First-principles data

With r²SCAN, we obtain for Rb3AsTeS3 (Pnma, orthorhombic) a shear modulus G of 6 GPa and an E of 14 GPa.
With r2SCAN+rVV10, we obtain for Br2O3 (P-1) a shear modulus G of 8 GPa and an E of 20 GPa.